a single W adatom on Cu(111) with 0.25 ML Mg substituted into the top layer was studied in r2SCAN+rVV10 (remark: functionals disagree on its spin; the added element's arrangement is assumed), where its distance to the nearest Cu atom (at the easiest hop's saddle) equals 2.36 Å, its height above the clean surface's outermost atom (at the easiest hop's saddle) equals 1.41 Å, its Bader charge (at the easiest hop's saddle) equals -0.33 e and its magnitude of its Hirshfeld spin moment (at the easiest hop's saddle) equals 3.90 μB.